First-principles data

* Li2AgF4 (space group C2/c): r2SCAN mean Bader effective charge Q$_B$ of Li 0.91 e, mean Bader effective charge Q$_B$ of Ag 1.24 e, mean Bader effective charge Q$_B$ of F -0.77 e
* orthorhombic C$_8$H$_{16}$CuN$_2$O$_5$ (space group Pmmn, orthorhombic): r2SCAN+rVV10 mean Bader effective charge Q$_B$ of N -1.04 e, mean Bader effective charge Q$_B$ of H 0.13 e, mean Bader effective charge Q$_B$ of Cu 1.16 e, mean Bader effective charge Q$_B$ of C 0.65 e, mean Bader effective charge Q$_B$ of O -1.26 e